{"formula": "Cu3Zn4Al", "sg": "C2/m", "xc": "r2SCAN", "ε2 at 0.5 eV excluding the intraband (Drude) term": 33, "ε2 at 0.75 eV excluding the intraband (Drude) term": 15, "ε2 at 1 eV excluding the intraband (Drude) term": 12, "ε2 at 1.25 eV excluding the intraband (Drude) term": 12, "ε2 at 1.5 eV excluding the intraband (Drude) term": 21, "ε2 at 2 eV excluding the intraband (Drude) term": 33}